formula & space group & system & method & remark & result \\
\hline
Ta$_2$Ga$_3$(100) slab & P4/m, #83 & thickness t = 22.1 Å & r2SCAN & - & density of states N(E) averaged over approximately E$_F$ ± 0.2 eV 0.441 states/eV per atom \\
MgCd$_4$HgSe$_3$S$_3$ & Cm, #8 & - & LDA & doubtful: it includes the strain energy of another functional's geometry & mixing enthalpy with respect to Cm MgCd$_4$HgSe$_6$ and Cm MgCd$_4$HgS$_6$ 8.028 meV atom⁻¹ \\